{"formula": "one Ir atom on a free-standing 1H-MoS2 monolayer with an S tetravacancy, two adjacent sites vacant in both the top and bottom faces", "case": "as adsorbed, periodic sheet model with 77 atoms", "xc": "r2SCAN+rVV10", "HOMO energy referenced to vacuum at the atom-bearing face [eV]": -5.56, "LUMO energy referenced to vacuum at the atom-bearing face [eV]": -5.10}
{"formula": "lone Ni atom on unsupported monolayer 1H-MoS2 with one S vacancy on the upper face, under 6% in-plane biaxial tension", "case": "at the site where it settles coming from above, 80 atoms per repeat unit of the sheet", "xc": "HSE06+rVV10 on r2SCAN+rVV10 geometries", "HOMO energy referenced to vacuum at the atom-bearing face [eV]": -5.96, "LUMO energy referenced to vacuum at the atom-bearing face [eV]": -5.14}
{"formula": "single Sb atom on freestanding 1H-MoS2 monolayer with one S vacancy in the top S layer", "case": "at the site where it settles coming from above, 80 atoms per repeat unit of the sheet", "xc": "HSE06+rVV10 on r2SCAN+rVV10 geometries", "HOMO energy referenced to vacuum at the atom-bearing face [eV]": -6.21, "LUMO energy referenced to vacuum at the atom-bearing face [eV]": -5.54}
{"formula": "Ti/h-BN (one Ti atom, pristine unsupported monolayer)", "case": "as adsorbed, periodic sheet model with 72 atoms", "xc": "HSE06+rVV10 on r2SCAN+rVV10 geometries", "HOMO energy referenced to vacuum at the atom-bearing face [eV]": -3.48, "LUMO energy referenced to vacuum at the atom-bearing face [eV]": -1.78}
{"formula": "one Pb atom on a free-standing 1H-WS2 monolayer with an S tetravacancy, two adjacent sites vacant in both the top and bottom faces", "case": "as adsorbed, periodic sheet model with 77 atoms", "xc": "HSE06+rVV10 on r2SCAN+rVV10 geometries", "HOMO energy referenced to vacuum at the atom-bearing face [eV]": -5.70, "LUMO energy referenced to vacuum at the atom-bearing face [eV]": -4.64}
{"formula": "one Ni atom on a free-standing 1H-WS2 monolayer with an S tetravacancy, two adjacent sites vacant in both the top and bottom faces", "case": "as adsorbed, periodic sheet model with 77 atoms", "xc": "r2SCAN+rVV10", "HOMO energy referenced to vacuum at the atom-bearing face [eV]": -5.62, "LUMO energy referenced to vacuum at the atom-bearing face [eV]": -4.79}
{"formula": "one Ir atom on free-standing monolayer 1H-MoTe2 with one Te vacancy in the upper face", "case": "where it lands from above, in a periodic sheet of 62 atoms", "xc": "HSE06+rVV10 on r2SCAN+rVV10 geometries", "HOMO energy referenced to vacuum at the atom-bearing face [eV]": -5.12, "LUMO energy referenced to vacuum at the atom-bearing face [eV]": -4.17}
{"formula": "single Ga atom on freestanding 1H-WS2 monolayer with one S vacancy in the top S layer", "case": "at the site where it settles coming from above, 80 atoms per repeat unit of the sheet", "xc": "HSE06+rVV10 on r2SCAN+rVV10 geometries", "HOMO energy referenced to vacuum at the atom-bearing face [eV]": -5.34, "LUMO energy referenced to vacuum at the atom-bearing face [eV]": -4.39}
{"formula": "one Cr atom on free-standing pristine monolayer InSe", "case": "where it lands, in a periodic sheet of 64 atoms", "xc": "r2SCAN+rVV10", "HOMO energy referenced to vacuum at the atom-bearing face [eV]": -5.24, "LUMO energy referenced to vacuum at the atom-bearing face [eV]": -4.12}
{"formula": "single Au atom on freestanding pristine monolayer 1H-MoS2", "case": "as adsorbed, periodic sheet model with 81 atoms", "xc": "HSE06+rVV10 on r2SCAN+rVV10 geometries", "HOMO energy referenced to vacuum at the atom-bearing face [eV]": -5.22, "LUMO energy referenced to vacuum at the atom-bearing face [eV]": -4.34}
{"formula": "one Mg atom on free-standing monolayer GaS with one S vacancy in the upper face", "case": "where it lands from above, in a periodic sheet of 63 atoms", "xc": "HSE06+rVV10 on r2SCAN+rVV10 geometries", "HOMO energy referenced to vacuum at the atom-bearing face [eV]": -5.41, "LUMO energy referenced to vacuum at the atom-bearing face [eV]": -3.63}
{"formula": "one Au atom on free-standing pristine monolayer 1H-WSe2", "case": "where it lands, in a periodic sheet of 81 atoms", "xc": "r2SCAN+rVV10", "HOMO energy referenced to vacuum at the atom-bearing face [eV]": -5.04, "LUMO energy referenced to vacuum at the atom-bearing face [eV]": -4.47}
{"formula": "one Cu atom on free-standing pristine monolayer h-BN, at 4% biaxial tension", "case": "as adsorbed, periodic sheet model with 72 atoms", "xc": "HSE06+rVV10 on r2SCAN+rVV10 geometries", "HOMO energy referenced to vacuum at the atom-bearing face [eV]": -4.15, "LUMO energy referenced to vacuum at the atom-bearing face [eV]": -2.29}
{"formula": "free-standing monolayer 1H-WS2 with two neighbouring empty S columns", "case": "in-plane supercell, number of atoms = 77", "xc": "r2SCAN+rVV10", "energy of the highest occupied state referenced to the vacuum level [eV]": -5.85, "energy of the lowest unoccupied state referenced to the vacuum level [eV]": -5.03}
{"formula": "single Fe adatom on freestanding 1H-MoS2 monolayer with a vertical O_S + O_S substitutional pair", "case": "as adsorbed, periodic sheet model with 81 atoms", "xc": "HSE06+rVV10 on r2SCAN+rVV10 geometries", "HOMO energy referenced to vacuum at the atom-bearing face [eV]": -4.75, "LUMO energy referenced to vacuum at the atom-bearing face [eV]": -4.06}
{"formula": "one Ti atom on free-standing monolayer 1H-MoS2 with one S vacancy in the upper face", "case": "where it lands from above, in a periodic sheet of 80 atoms", "xc": "HSE06+rVV10 on r2SCAN+rVV10 geometries", "HOMO energy referenced to vacuum at the atom-bearing face [eV]": -5.77, "LUMO energy referenced to vacuum at the atom-bearing face [eV]": -4.02}